TM run on delafossite AgAlO2 (space group R-3m), +1.6% biaxial strain in the (10-10) plane finished: energy relative to the unstrained cell = 6.923 meV/atom, mean in-plane stress, positive in tension = 6.338 GPa